We ran LAK on r2SCAN geometries on a Ga atom (bonded to 4 O; 2.47 Å from the defect) at interstitial H (charge -1; as a hydroxyl; nearest metals Ga at 2.5 Å, In at 2.6 Å, Zn at 2.8 Å, In at 3.0 Å and In at 3.1 Å) in a-InGaZnO4 at a low density of 5.24 g/cm³ (remark: such values missed their lab check; a learned potential made the glass; metals trap two of the electrons, and in HSE06 such forms are almost never as stable as charge +1) and found that its ⁷¹Ga quadrupolar coupling constant C_Q is 9.1 MHz.
When a Ga atom (bonded to 5 O; to 4 O without the defect; 2.52 Å from the defect) at interstitial H (charge +1; as a hydroxyl; nearest metals Ga at 2.3 Å, Ga at 2.5 Å, In at 2.7 Å, In at 3.1 Å and In at 3.3 Å) in indium gallium oxide (amorphous, 2 In per 1 Ga) is calculated with LAK on r2SCAN geometries (remark: such values missed their lab check; a learned potential made the glass; includes a lasting rearrangement of the glass; the sign means little, as η is near 1), the ⁷¹Ga quadrupolar coupling constant C_Q is 10.3 MHz.
When a Ga atom (bonded to 4 O; 3.76 Å from the defect) at interstitial H (charge +1; as a hydroxyl; nearest metals Ga at 2.4 Å, In at 2.7 Å, In at 2.7 Å, Ga at 3.0 Å and Zn at 3.3 Å) in amorphous indium gallium zinc oxide with an atomic ratio of In:Ga:Zn = 1:3:2 is calculated with LAK on r2SCAN geometries (remark: such values missed their lab check; a learned potential made the glass), the ⁷¹Ga quadrupolar coupling constant C_Q is -11.2 MHz.
We ran r2SCAN meta-GGA on a Ga atom (bonded to 4 O at 1.80 to 1.93 Å) (the lower in coupling of 2 such) in amorphous In-Ga-Zn oxide (In:Ga:Zn = 2:1:1) (defect-free, quenched sample 6) (remark: such values missed their lab check; a learned potential made the glass) and found that its ⁷¹Ga quadrupolar coupling constant C_Q is 24.3 MHz and its EFG tensor asymmetry is 0.75.
We ran r2SCAN meta-GGA on a Ga atom (bonded to 4 O; 3.43 Å from the defect) at interstitial H (charge +1; as a hydroxyl; nearest metals Zn at 2.5 Å, Zn at 2.7 Å, In at 2.7 Å, Zn at 2.7 Å and Ga at 2.8 Å) in amorphous indium gallium zinc oxide with an atomic ratio of In:Ga:Zn = 1:3:6 (remark: such values missed their lab check; a learned potential made the glass; includes a lasting rearrangement of the glass) and found that its ⁷¹Ga quadrupolar coupling constant C_Q is 20.6 MHz and its EFG tensor asymmetry is 0.36.
When a Ga atom (bonded to 5 O at 1.85 to 2.02 Å) in amorphous indium gallium zinc oxide with an atomic ratio of In:Ga:Zn = 2:1:2 (no defects, quench #3) is calculated with HSE06 on r2SCAN geometries (remark: such values missed their lab check; a learned potential made the glass; the sign means little, as η is near 1), the ⁷¹Ga quadrupolar coupling constant C_Q is -11.4 MHz.
We ran HSE06 on r2SCAN geometries on a Ga atom (bonded to 4 O; 3.77 Å from the defect) at an O vacancy holding one H (charge +1; as H on metal; the missing O was bonded to 2 In and 1 Ga; nearest metals Ga at 1.8 Å, In at 2.6 Å, In at 2.6 Å, Ga at 2.9 Å and In at 3.6 Å) in indium gallium oxide (amorphous, 3 In per 1 Ga) (remark: such values missed their lab check; a learned potential made the glass) and found that its ⁷¹Ga quadrupolar coupling constant C_Q is 12.5 MHz.
We ran r2SCAN meta-GGA on a Ga atom (bonded to 4 O at 1.84 to 1.88 Å) in amorphous indium gallium zinc oxide with an atomic ratio of In:Ga:Zn = 1:2:1 (no defects, quench #1) (remark: such values missed their lab check; a learned potential made the glass) and found that its ⁷¹Ga quadrupolar coupling constant C_Q is 12.8 MHz and its EFG tensor asymmetry is 0.07.
When a Ga atom (neighbours O at 1.84, 1.84 and 1.87 Å; H at 1.61 Å; nearest metal Zn at 3.19 Å; 1.61 Å from the defect) at an O vacancy holding two H (charge 0; as two H on metals; the missing O was bonded to 2 Ga and 1 Zn; nearest metals Zn at 1.9 Å, Ga at 1.9 Å, Ga at 2.1 Å, Ga at 3.0 Å and Ga at 3.1 Å) in amorphous indium gallium zinc oxide with an atomic ratio of In:Ga:Zn = 1:1:4 is calculated with r2SCAN meta-GGA (remark: such values missed their lab check; a learned potential made the glass; includes a lasting rearrangement of the glass), the ⁷¹Ga quadrupolar coupling constant C_Q is -7.7 MHz and the EFG tensor asymmetry is 0.45.
We ran HSE06 on r2SCAN geometries on a Ga atom (bonded to 5 O; 2.12 Å from the defect) at an O vacancy (charge +2; the missing O was bonded to 3 Ga; nearest metals Ga at 2.0 Å, Ga at 2.1 Å, Ga at 2.7 Å, Ga at 3.0 Å and Ga at 3.0 Å) in amorphous Ga2O3 (remark: such values missed their lab check; a learned potential made the glass) and found that its ⁷¹Ga quadrupolar coupling constant C_Q is 27.3 MHz.
When a Ga atom (bonded to 5 O at 1.83 to 2.18 Å) in amorphous In-Ga oxide (In:Ga = 1:1) (defect-free, quenched sample 3) is calculated with r2SCAN with semicore states (remark: such values missed their lab check; a learned potential made the glass), the ⁷¹Ga quadrupolar coupling constant C_Q is 16.9 MHz.
When a Ga atom (bonded to 4 O; 3.69 Å from the defect) at an O vacancy holding one H (charge -1; as H on metal; the missing O was bonded to 1 In, 1 Ga and 2 Zn; nearest metals Zn at 1.9 Å, Zn at 1.9 Å, In at 2.5 Å, Ga at 2.9 Å and In at 3.4 Å) in amorphous indium gallium zinc oxide with an atomic ratio of In:Ga:Zn = 1:1:2 is calculated with LAK on r2SCAN geometries (remark: such values missed their lab check; a learned potential made the glass; it may ionize in a larger cell; metals trap two of the electrons, and in HSE06 such forms are almost never as stable as charge +1; includes a lasting rearrangement of the glass), the ⁷¹Ga quadrupolar coupling constant C_Q is 21.1 MHz.
We ran r2SCAN meta-GGA on a Ga atom (bonded to 4 O; 2.90 Å from the defect) at an O vacancy holding two H (charge 0; as two H on metals; the missing O was bonded to 2 Ga and 2 Zn; nearest metals Zn at 1.8 Å, Ga at 2.0 Å, Ga at 2.1 Å, Zn at 2.3 Å and Ga at 3.3 Å) in gallium zinc oxide (amorphous, 5 Ga per 1 Zn) (remark: such values missed their lab check; a learned potential made the glass) and found that its ⁷¹Ga quadrupolar coupling constant C_Q is 11.7 MHz and its EFG tensor asymmetry is 0.46.
We ran LAK on r2SCAN geometries on a Ga atom (bonded to 5 O; 3.80 Å from the defect) at an O vacancy (charge 0; the missing O was bonded to 1 In, 1 Ga and 2 Zn; nearest metals In at 1.4 Å, Zn at 1.8 Å, Zn at 2.6 Å, Ga at 3.0 Å and Ga at 3.6 Å) in amorphous indium gallium zinc oxide with an atomic ratio of In:Ga:Zn = 3:1:2 (remark: such values missed their lab check; a learned potential made the glass) and found that its ⁷¹Ga quadrupolar coupling constant C_Q is 13.4 MHz.
We ran LAK on r2SCAN geometries on a Ga atom (bonded to 4 O at 1.82 to 1.87 Å) (the higher in coupling of 2 such) in indium gallium oxide (amorphous, 1 In per 5 Ga) (no defects, quench #2) (remark: such values missed their lab check; a learned potential made the glass) and found that its ⁷¹Ga quadrupolar coupling constant C_Q is 21.3 MHz.
We ran HSE06 on r2SCAN geometries on a Ga atom (bonded to 4 O; 3.30 Å from the defect) (the higher in coupling of 2 such) at an O vacancy (charge 0; the missing O was bonded to 1 Ga and 3 Zn; nearest metals Zn at 1.5 Å, Ga at 1.7 Å, Zn at 1.8 Å, Zn at 2.5 Å and Ga at 3.3 Å) in gallium zinc oxide (amorphous, 1 Ga per 1 Zn) (remark: such values missed their lab check; a learned potential made the glass; the sign means little, as η is near 1) and found that its ⁷¹Ga quadrupolar coupling constant C_Q is -21.0 MHz.
When a Ga atom (bonded to 4 O at 1.81 to 1.87 Å) in amorphous indium gallium zinc oxide with an atomic ratio of In:Ga:Zn = 2:3:1 (no defects, quench #2) is calculated with LAK on r2SCAN geometries (remark: such values missed their lab check; a learned potential made the glass), the ⁷¹Ga quadrupolar coupling constant C_Q is 13.3 MHz.
When a Ga atom (bonded to 4 O; 2.35 Å from the defect) at interstitial H (charge -1; as a hydroxyl; nearest metals Ga at 2.4 Å, In at 2.4 Å, Zn at 2.6 Å, In at 2.8 Å and In at 3.1 Å) in amorphous In-Ga-Zn oxide (In:Ga:Zn = 10:1:1) is calculated with r2SCAN meta-GGA (remark: such values missed their lab check; a learned potential made the glass; metals trap two of the electrons, and in HSE06 such forms are almost never as stable as charge +1; includes a lasting rearrangement of the glass), the ⁷¹Ga quadrupolar coupling constant C_Q is 19.1 MHz and the EFG tensor asymmetry is 0.88.